## ZrTi4Se10 (P-3m1)
DFT (LDA) results
electronic density of states near the Fermi level (within about 0.4 eV): 0.395 states/eV per atom